(110)-oriented Au2 Mg1 Mn1 surface (space group P4/mmm, No. 123), film 4.5 angstroms in thickness; DFT (PBEsol); WF: 4.10 eV
Au2 Ca1 Mg1, (101̄0)-oriented slab, about 9 Å thick, orientation given in the ordered crystal's axes, with zinc in place of the outermost gold; HSE06 hybrid DFT; WF: 3.40 eV
(101̄1)-oriented Cu7 Nb6 surface (space group R3̄m, No. 166), film 12.6 angstroms in thickness; optB88-vdW; WF: 4.20 eV
(100)-oriented Co1 Cu1 Ni1 surface (space group P4/nmm, No. 129), film 3.7 angstroms in thickness; SCAN+rVV10; WF: 4.40 eV
(010)-oriented As2 Cr1 Mo1 surface (space group Pmc2₁, No. 26), film 18.7 angstroms in thickness; v2-sregTM; WF: 3.51 eV
(101̄0)-oriented Au1 Ba1 Pd2 surface (space group R3̄m, No. 166), film 4.0 angstroms in thickness; optB88-vdW; WF: 3.57 eV
(311)-oriented Rh1 Sr2 surface (space group Fm3̄m, No. 225), film 10.9 angstroms in thickness; WC (remark: doubtful: the cells may differ in a second way, such as a distortion that only some of them made, so their differences needn't come from the stated change); WF: 2.43 eV
(100)-oriented N1 Ni2 Ti6 surface (space group C2/m, No. 12), film 10.1 angstroms in thickness; DFT (PBEsol); WF: 4.61 eV
(110)-oriented Ca1 Sc4 Zn5 surface (space group P4/mmm, No. 123), film 4.7 angstroms in thickness; r2SCAN meta-GGA; WF: 3.51 eV
(112̄0)-oriented Mg1 S2 Sc1 surface (space group R3̄m, No. 166), film 10.8 angstroms in thickness; r2SCAN meta-GGA; WF: 3.15 eV
V5Cr4Zn (space group P4/mmm), (101) surface, 8.6 Å film; HSE12s; WF: 3.69 eV
Ti3Co2Ga3 (space group P-62m), (10-10) surface, 22.8 Å film; DFT (PBEsol); WF: 4.10 eV
(112̄0)-oriented Co1 Ni1 Pd2 surface (space group R3m, No. 160), film 5.3 angstroms in thickness; r2SCAN meta-GGA; WF: 4.52 eV
NbSnS2Se2 (space group C2/m), sheet, 2 layers; r2SCAN meta-GGA; WF: 5.59 eV
silicon disulfide, gallium-for-silicon substitution in a sheet, 11.1% Ga doping; mBEEF; WF: 6.83 eV
ThSb, (110) film, about 11 Å thick, with Ce for the outermost Th; r2SCAN meta-GGA (remark: doubtful); WF: 3.59 eV
(101̄1)-oriented Se2 Y3 surface (space group R3̄c, No. 167), film 14.2 angstroms in thickness; HSE06 hybrid DFT; WF: 3.03 eV
(110)-oriented Cu4 Ni4 Pd1 surface (space group I4/mmm, No. 139), film 10.7 angstroms in thickness; HISS (remark: doubtful); WF: 4.32 eV
(001)-oriented niobium dioxide surface (space group P2₁/c, No. 14), film 7.6 angstroms in thickness; HSE06 hybrid DFT (remark: doubtful: this k-mesh is coarse for a metal); WF: 4.90 eV
(110)-oriented Nb5 Ta2 surface (space group I4/mmm, No. 139), film 9.3 angstroms in thickness; r2SCAN meta-GGA; WF: 4.68 eV
(100)-oriented Al4 Rh1 Ru3 surface (space group I4/mmm, No. 139), film 8.4 angstroms in thickness; DFT (PBEsol); WF: 4.79 eV
Y2Pt2In (space group P4/mbm), (100) surface, 11.5 Å film; WC; WF: 2.82 eV
(110)-oriented ordered Mg₀.₈Zn₀.₂Y surface (space group P4/mmm, No. 123), film 10.3 angstroms in thickness; DFT (PBEsol); WF: 3.56 eV
(111)-oriented Ca6 O1 Sn2 surface (space group Fm3̄m, No. 225), film 16.9 angstroms in thickness; DFT (PBEsol); WF: 3.33 eV